Calculated properties

1. Hf2Nb2TiC5 in R3m, neutral Hf vacancy defect (site 2 of 2), 40-site supercell, all Δμ = 0 relative to the elemental phases: DFT-r2SCAN formation energy 6.71 eV
2. La9ScSn2 in P4/mmm, neutral La vacancy defect (site 3 of 4), 24-site supercell, all Δμ = 0 relative to the elemental phases: r2SCAN+SOC (remark: doubtful: it includes the strain energy of another functional's geometry) formation energy 1.01 eV
3. PtNi3GeSi3 in R3, neutral Pt vacancy defect, 32-site supercell, all Δμ = 0 relative to the elemental phases: DFT-HSE06 (remark: doubtful: it includes the strain energy of another functional's geometry) formation energy 1.29 eV
4. Mg2YSnN in P4/mmm, neutral interstitial C, 30-site supercell, all Δμ = 0 relative to the elemental phases: PET-MAD-S 1.6 (machine-learned potential) formation energy 2.47 eV
5. ordered In0.75Ga0.25P in R3m, neutral Ga vacancy defect (site 1 of 2), 48-site supercell, all Δμ = 0 relative to the elemental phases: SevenNet-l3i5+D3(BJ) (machine-learned potential) formation energy 3.33 eV
6. SnSi11 in P31m, neutral interstitial Cu, 36-atom supercell, Sn-rich conditions: DFT (LDA) (remark: doubtful: it includes the strain energy of another functional's geometry) formation energy 1.14 eV
7. Y2Fe2CSi2 in C2/m, neutral Y vacancy, 28-atom cell, from the pure elements: PET-OMat-S (machine-learned potential) formation energy 3.94 eV
8. Pb7SSe2Te4 in P1, neutral native Pb interstitial, 28-site supercell, all Δμ = 0 relative to the elemental phases: DFT-PBEsol formation energy 2.10 eV
9. LaInO3 (lanthanum indate) in P2_1/m, neutral O vacancy defect (site 3 of 3), 30-site supercell, all Δμ = 0 relative to the elemental phases: DFT-PBEsol formation energy 3.77 eV
10. Au4In in C2/m, neutral interstitial Kr, 30-atom supercell, In-rich conditions: r2SCAN+SOC (remark: doubtful: it includes the strain energy of another functional's geometry) formation energy 5.57 eV
11. ordered In0.25Ga0.75P0.75As0.25 in Amm2, neutral P-on-In antisite defect, 32-site supercell, all Δμ = 0 relative to the elemental phases: MACE-MPA-0 (machine-learned potential) formation energy 1.78 eV
12. TaNb6MoC4 in P3m1, neutral Nb vacancy (site 5 of 6), 48-atom cell, from the pure elements: DFT-HSE06 (remark: doubtful: it includes the strain energy of another functional's geometry) formation energy 5.52 eV
13. Sn5Si2Ge7 in R3m, neutral Ge vacancy defect (site 2 of 7), 42-site supercell, all Δμ = 0 relative to the elemental phases: rev-vdW-DF2 (remark: doubtful: it includes the strain energy of another functional's geometry) formation energy -0.28 eV
14. ScHf3Zn8 in P3m1, neutral Zn vacancy defect (site 2 of 4), 36-site supercell, all Δμ = 0 relative to the elemental phases: SOGGA (remark: doubtful: it includes the strain energy of another functional's geometry) formation energy 2.27 eV
15. Ba2Ca2PBiO in I4mm, neutral native Ca interstitial, 35-site supercell, all Δμ = 0 relative to the elemental phases: vdW-DF2 (remark: doubtful: it includes the strain energy of another functional's geometry) formation energy 2.91 eV
16. La2Rh4GaSn3 in P-4m2, neutral Ga-on-La antisite defect, 30-site supercell, all Δμ = 0 relative to the elemental phases: optB88-vdW (remark: doubtful: it includes the strain energy of another functional's geometry) formation energy 2.08 eV
17. Sc4AgCu2Zn in R-3m, neutral Ag vacancy defect, 32-site supercell, all Δμ = 0 relative to the elemental phases: DFT-PBEsol formation energy 1.19 eV
18. Ca3YNi8 in Cm, neutral Ca vacancy defect (next to 3 Ca, 12 Ni and 1 Y), 36-site supercell, all Δμ = 0 relative to the elemental phases: MACE-MPA-0 (machine-learned potential) formation energy 0.87 eV
19. In9Sn2Bi in P4/mmm, neutral In vacancy defect (site 4 of 4), 24-site supercell, all Δμ = 0 relative to the elemental phases: PET-OMat-S (machine-learned potential) (remark: doubtful: it relaxed to a cell whose proportions differ from the given one's by over 8%) formation energy 0.28 eV
20. YPt2Ge2 in P4/nmm, neutral Ge vacancy defect (5-fold site), 30-site supercell, all Δμ = 0 relative to the elemental phases: optB88-vdW (remark: doubtful: it includes the strain energy of another functional's geometry) formation energy 0.64 eV
21. Ba6IrPtAu2 in R3, neutral Ba vacancy (site 1 of 2), 30-atom cell, from the pure elements: DFT-HSE06 (remark: doubtful: it includes the strain energy of another functional's geometry) formation energy 2.21 eV
22. ordered Sc0.125Ga0.5Al0.375N in Cm, neutral Ga-on-Al antisite defect (site 2 of 3), 32-site supercell, all Δμ = 0 relative to the elemental phases: DFT-r2SCAN formation energy 1.93 eV
23. Ba3MgTaNbO9 in P3m1, neutral native Ba interstitial, 30-site supercell, all Δμ = 0 relative to the elemental phases: DFT-PBEsol formation energy 7.64 eV
24. Ca4Pt3Ag in R-3m, neutral Ca-on-Ag antisite defect, 32-site supercell, all Δμ = 0 relative to the elemental phases: N12 (remark: doubtful: it includes the strain energy of another functional's geometry) formation energy 0.93 eV